DFT results

compound  symmetry  case  method  Mn magnetic moment [μB]  Si magnetic moment [μB]
cubic Cu  Fm-3m  Mn_Cu–Si_Cu defect pair, 108-site cell, d_pair = 3.59 Å, site-to-site distance 3.57 Å, 4 host neighbors in common  r²SCAN  3.94  0.00